Computed values

ωB97M-V/SMD//B3LYP-D4 predicts that the aqueous cleavage of the Si-As bond of SiF3-AsH2 (a cluster model of arsenic-doped silicon) by water (neat H₂O, associative path, 3 added explicit H₂O) (remark: this method missed its lab check) has a gas-phase electronic term ΔE‡_gas of the Gibbs energy of activation at 25 °C of 55.9 kJ mol⁻¹, a continuum solvation contribution to the Gibbs energy of activation at 25 °C of -39.3 kJ mol⁻¹, a contribution of the zero-point energy change to the free energy of activation at 25 °C of -5.6 kJ mol⁻¹, a ΔH_therm contribution to ΔG‡(25 °C) of -1.5 kJ mol⁻¹ and a ΔG‡ − ΔH‡ at 25 °C (entropic term, −TΔS‡) of 46.0 kJ mol⁻¹. ωB97M-V/SMD//B3LYP-D4 predicts that the aqueous cleavage of the Ti-N bond of Ti(OOH)(OH)2-NHTi(OH)3 (a cluster model of titanium nitride in peroxide) by HO2⁻ (keeping its O-O bond) (3 additional explicit water molecules, 1 M etchant, pathway in which the metal first binds the incoming group) (remark: this method missed its lab check; the metal has fewer neighbors than in many solids, so may react far more easily than its film; the metal may hold too few waters; ωB97M-V's barriers on metals are below measured ones; forms with a further bridge, which can be much lower, were left out) has a gas-phase electronic term ΔE‡_gas of the Gibbs energy of activation at 25 °C of 84.3 kJ mol⁻¹, a contribution of the zero-point energy change to the free energy of activation at 25 °C of -9.5 kJ mol⁻¹, a ΔH_therm contribution to ΔG‡(25 °C) of 2.2 kJ mol⁻¹ and a ΔG‡ − ΔH‡ at 25 °C (entropic term, −TΔS‡) of -4.2 kJ mol⁻¹. ωB97M-V/SMD//B3LYP-D4 predicts that W–O bond cleavage in WO2(OH)-OWO2OH (a cluster model of WO3) by F⁻ in aqueous solution (1 further explicit water, [etchant] = 1 M, path with the metal binding the incoming group first) (remark: this method missed its lab check; rough, as its top isn't a saddle; the metal has fewer neighbors than in many solids, so may react far more easily than its film; the metal may hold too few waters; with so few waters the barrier may be far off; ωB97M-V's barriers on metals are below measured ones; forms with a further bridge, which can be much lower, were left out) has a gas-phase electronic term ΔE‡_gas of the Gibbs energy of activation at 25 °C of -7.6 kJ mol⁻¹, a continuum solvation contribution to the Gibbs energy of activation at 25 °C of 52.3 kJ mol⁻¹, a contribution of the zero-point energy change to the free energy of activation at 25 °C of -7.3 kJ mol⁻¹, a ΔH_therm contribution to ΔG‡(25 °C) of -1.1 kJ mol⁻¹ and a ΔG‡ − ΔH‡ at 25 °C (entropic term, −TΔS‡) of 3.4 kJ mol⁻¹. ωB97M-V/SMD//B3LYP-D4 gives the hydrolysis of the Ge-Ge bond in Ge(GeH3)(OH)2-GeH3 (a cluster model of germanium) in aqueous solution (neat H₂O, direct path not via an adduct, 2 added explicit H₂O) (remark: this method missed its lab check; ωB97M-V's barriers for Ge and SiGe are far above those from measured etch rates) a gas-phase electronic term ΔE‡_gas of the Gibbs energy of activation at 25 °C of 107.8 kJ mol⁻¹, a continuum solvation contribution to the Gibbs energy of activation at 25 °C of -12.6 kJ mol⁻¹, a contribution of the zero-point energy change to the free energy of activation at 25 °C of 3.4 kJ mol⁻¹, a ΔH_therm contribution to ΔG‡(25 °C) of -5.9 kJ mol⁻¹ and a ΔG‡ − ΔH‡ at 25 °C (entropic term, −TΔS‡) of 54.9 kJ mol⁻¹.